First-principles data

Within hybrid DFT (HSE06), Li incorporated on the Hf sublattice in monoclinic hafnia (P2_1/c) (charge -3) is found to have a distance between Li and its 7th closest O neighbour of 2.60 Å.